Computed values

In<sub>2</sub>Ga<sub>2</sub>P<sub>3</sub>Sb (#38), uniaxially strained by -0.8% along [100] | DFT (LDA) | atomic volume 24.4 Å³/atom
tungsten(IV) oxide (#194) | PBE+D3(BJ) | a-axis lattice constant 2.831 angstrom | lattice parameter c 10.04 angstrom | volumetric mass density 10.29 g/cm3 | ⟨d<sub>NN</sub>⟩ 2.051 angstrom | shortest interatomic distance involving W 2.051 angstrom [measured: WO2 (P21/c): density = 11.05 g/cm³]